Simulation summary

Crystal & Case & Method & W-C distance (breaking bond) [Å] & W-C Mayer bond order (breaking bond) & H-N distance (breaking bond) [Å] & H-N Mayer bond order (breaking bond) & W-N distance (forming bond) [Å] & W-N Mayer bond order (forming bond) \\
\hline
W(CH$_{3}$)$_{5}$(NH$_{2}$) + NH$_{3}$ → W(CH$_{3}$)$_{4}$(NH$_{2}$)$_{2}$ + CH$_{4}$ protolysis transition state in the gas phase & singlet path & ωB97X-D3(BJ) & 2.52 & 0.53 & 1.34 & 0.37 & 2.17 & 0.73 \\